Computed values

Compound & Space group & Case & Functional & Remark & Result \\
\hline
breyite (CaSiO3) & P-1 & interstitial O & DD-RSH-CAM & - & zero phonon line (hole capture at charge -1) 4.54 eV; relaxation energy (hole capture at charge -1) 4.56 eV \\
aluminum arsenide & - & O$_{\mathrm{As}}$–v$_{\mathrm{As}}$ pair & HSE06 hybrid DFT & the host may rearrange around O_As–v_As(-1); O_As–v_As can rearrange into a lower defect & net spin moment (charge -1) 1 μB \\
Li$_6$Nb$_2$O$_7$ & P$\bar{1}$ & (1$\bar{2}$0) surface, top layer Li, then Li$_4$Nb$_2$O$_7$ & r2SCAN meta-GGA & - & surface energy 0.89 J/m² \\
Ca(N3)2 & Fddd & N vacancy, site 16g at 0.12 0.12 0.5 & r2SCAN with HSE06 band edges & - & transition level above valence band (+1/0) 3.49 eV; transition level below conduction band (+1/0) 1.28 eV; transition level above valence band (0/-1) 4.52 eV; transition level below conduction band (0/-1) 0.25 eV \\
o-lithium borohydride & - & v$_{\mathrm{H}}$[0], Wyckoff 8d, x = 0.21, y = 0.03, z = 0.42, hydrogen-rich growth & r2SCAN meta-GGA & - & unrelaxed formation energy 2.04 eV; change of net moment 1 μB \\
SrNi2Sn2 & P4/nmm & (101) surface, ending in 2 Sr over NiSn & r2SCAN meta-GGA & - & work function 2.19 eV \\
silver subfluoride (Ag$_2$F) & P$\bar{3}$m1 & (10$\bar{1}$0) surface, top layer a half-occupied layer of F, then Ag & r2SCAN meta-GGA & - & work function 5.02 eV \\
Ag$_2$CuFeF$_7$ & C2/c & (11$\bar{1}$) surface, top layer 2 F, then Ag$_2$Fe (out of Ag$_3$Fe) and F, from the bulk band edges & r2SCAN+U & - & electron affinity 5.09 eV \\
Cs2AuBr & P4/mmm & neutral Au vacancy, Au-rich & r2SCAN+rVV10 & - & unrelaxed formation energy 0.77 eV; change of net moment 1 μB \\
BaAsSe$_3$ & P2$_1$/c & N$_{\mathrm{Se}}$, 4e site at (0.13, 0.19, 0.95), most favorable growth conditions for the defect & r2SCAN+rVV10 with HSE06 band edges & - & formation energy with Fermi level in mid gap 3.40 eV \\
wurtzite ZnO & P63mc & Ag on Zn's site next to Na on Zn's site & HSE06 hybrid DFT & shallow levels aren't counted & highest stable charge 0 e; lowest stable charge -2 e \\
Rb$_3$Tl$_2$I$_5$ & C2/m & Sr$_{\mathrm{Rb}}$, Wyckoff position 4i (0.2, 0, 0.8) & r2SCAN+rVV10 with HSE06 band edges & further charges may be stable & transition level above valence band (+1/0) 3.10 eV; transition level below conduction band (+1/0) 0.70 eV \\
BaTi$_{0.762}$Sn$_{0.238}$O$_3$ & Pm$\bar{3}$m & random-alloy phase & r2SCAN meta-GGA & - & mixing energy -4.5 meV/atom; interaction parameter -0.123 eV per shared site; density 6.29 g/cm³; volume above Vegard's law 1.2 % \\
TiCoAs & Pnma & Co and Ti on each other's sites, charge: 0 & r2SCAN meta-GGA & - & energy to exchange two nearby atoms 2.87 eV \\
BaSr2FeO5 & Immm & (013) surface, ending in half a plane of FeO over O & r2SCAN meta-GGA & - & moment within spheres of topmost atoms (Fe) 3.60 μB \\
LaAu$_2$In$_2$ & I4/mmm & (101) surface, top layer In, then Au & r2SCAN meta-GGA & - & work function 4.15 eV \\
monoclinic hafnium oxide & P2$_1$/c & C$_{\mathrm{O}}$–S$_{\mathrm{O}}$ pair & r2SCAN meta-GGA & the host may rearrange around C_O–S_O(+8); C_O–S_O(+8) may not be converged; the host may rearrange around C_O(+6); C_O(+6) may not be converged; a level of C_O–S_O may be missing & binding energy (positive if they attract) (C_O(+6) + S_O(+2) → C_O–S_O(+8)) -1.01 eV \\
Cu$_2$ScInO$_4$ & P$\bar{3}$m1 & Sn$_{\mathrm{In}}$, growth conditions giving the lowest defect formation energy & r2SCAN with HSE06 band edges & further charges may be stable & formation energy with Fermi level in mid gap 0.57 eV \\
gallium nitride & - & B$_{\mathrm{Ga}}$–Be$_{\mathrm{Ga}}$ pair & HSE06 hybrid DFT & - & net spin moment (charge 0) 1 μB; net spin moment (charge -1) 0 μB \\
MgZn3S4 & P-43m & Mg vacancy, in the growth that favours it most & r2SCAN with HSE06 band edges & further charges may be stable & formation energy with Fermi level at valence band top (charge +4) 0.92 eV; formation energy with Fermi level at valence band top (charge +3) 0.81 eV; formation energy with Fermi level at valence band top (charge +2) 0.94 eV; formation energy with Fermi level at valence band top (charge 0) 2.59 eV; formation energy with Fermi level at valence band top (charge -1) 3.42 eV; formation energy with Fermi level at valence band top (charge -2) 5.02 eV \\
Ba$_4$Sb$_6$O$_{19}$ & I23 & v$_{\mathrm{O}}$, site 2a: 0 0 0 & r2SCAN with HSE06 band edges & further charges may be stable & unpaired electrons (charge +2) 0.00; unpaired electrons (charge +1) 1 \\
Ge$_2$ON$_2$ & Cmc2$_1$ & N$_{\mathrm{Ge}}$ & r2SCAN with HSE06 band edges & - & transition level above valence band (+1/0) 2.32 eV; transition level below conduction band (+1/0) 2.11 eV; transition level above valence band (0/-1) 2.43 eV; transition level below conduction band (0/-1) 2.00 eV; transition level above valence band (-1/-2) 3.80 eV; transition level below conduction band (-1/-2) 0.63 eV \\
tetra-auricupride (CuAu) & - & (101) surface, top layer CuAu, then CuAu & r2SCAN meta-GGA & - & surface energy 1.12 J/m² \\
BaCo(SeO$_3$)$_2$ & Pnma & (100) surface, top layer SeO$_2$, then O, from the bulk band edges & HSE06 hybrid DFT & - & ionization potential 6.91 eV \\
Y$_2$MgFeC & P4/mmm & (001) surface, top layer a half-occupied layer of MgFe, then Y$_2$C & r2SCAN meta-GGA & - & tensile surface stress averaged over directions 1.8 N/m \\
LaBiO4 & C2/c & (021) surface, ending in half a plane of O over O, half a plane of O and O, from the bulk band edges & r2SCAN meta-GGA & - & ionization potential 6.41 eV \\
2H-CuScO2 & P63/mmc & (10-11) surface, ending in half a plane of Sc over O & r2SCAN meta-GGA & - & surface energy 1.26 J/m² \\
Ga4SnSb2Se & I-42m & (110) surface, ending in half a plane of Ga2Sb2 over Ga2SnSe & r2SCAN+rVV10 & - & outer atoms move out from slab middle (Ga) -0.80 Å; outer atoms move out from slab middle (Sb) -0.27 Å \\
α-cesium chloride & Pm$\bar{3}$m & (211) surface, top layer CsCl, then CsCl & r2SCAN+rVV10 & - & filled surface states above valence top 0.19 eV; tensile surface stress averaged over directions 0.2 N/m \\
monoclinic AlNbO4 & C2/m & (010) surface, ending in AlNbO4 over AlNbO4, from the bulk band edges & HSE06 hybrid DFT & - & ionization potential 9.34 eV \\
Ca13Al14 & C2/m & (10-1) surface, ending in 2 Ca over Ca & r2SCAN meta-GGA & - & work function 2.71 eV \\
boron arsenide & - & H hopping between interstitial positions, zinc-blende, q=+1 & RPA+ on r2SCAN's orbitals & this method missed its lab check & migration barrier (in all three dimensions) 0.73 eV \\